[r2SCAN on HSE06 geometries] gallium mononitride (GaN), Fe-Li pair (Fe(Ga)–Li(Ga)), charge +1, spin 3, about Cs symmetry, nucleus: N with 1 Fe at 1.84 Å, 2 Ga at 1.96 Å and 1 Li at 2.04 Å, 1.84 Å from the atom with the most spin (remark: may be spin-contaminated): quadrupolar coupling constant CQ for nitrogen-14 = 2.27 MHz, atomic spin population (Voronoi partitioning) = -0.015 electrons
[r2SCAN on HSE06 geometries] hexagonal boron nitride, B-Si pair (B(N)–Si(B)), at the measured lattice, charge 0, spin 1/2, about Cs symmetry, nucleus: N with 3 B at 1.43 to 1.46 Å, 2.54 Å from the atom with the most spin, mean of 2 alike (remark: the sign means little, as η is near 1): quadrupolar coupling constant CQ for nitrogen-14 = 0.58 MHz
[r2SCAN on HSE06 geometries] aluminium nitride (AlN), Mg-vacancy pair (Mg(Al)–V(Al)), charge 0, spin 1, about Cs symmetry, nucleus: N with 2 Al at 1.85 Å and 1 Mg at 2.02 Å, 3.5 Å from the atom with the most spin (remark: the ground state is unsure; may be spin-contaminated): quadrupolar coupling constant CQ for nitrogen-14 = 6.66 MHz, atomic spin population (Voronoi partitioning) = -0.768 electrons